Calculated properties

formula; space group; system; method; remark; principal ¹⁷⁷Hf hyperfine value (smallest in size) [MHz]; principal ¹⁷⁷Hf hyperfine value (middle in size) [MHz]; principal ¹⁷⁷Hf hyperfine value (largest in size) [MHz]
HfZrO4; Pc; La on Zr's site next to Ti on Hf's site, polar orthorhombic phase, Hf and Zr in alternate (001) planes, charge -2, spin 1/2, about C1 symmetry, nucleus: Hf with 7 O at 2.04 to 2.23 Å, 3.49 Å from the atom with the most spin; HSE06 hybrid DFT; "hardly checked against measurements for such a metal; the isotropic part lacks core polarization"; 4.71; 5.03; 5.38
monoclinic HfO₂; P2₁/c; Pd dopant on a Hf site, charge +1, spin 1/2, about C1 symmetry, nucleus: Hf with 7 O at 2.04 to 2.26 Å, 4.73 Å from the atom with the most spin; HSE06 hybrid DFT; "hardly checked against measurements for such a metal; the isotropic part lacks core polarization"; -0.20; -0.25; 1.46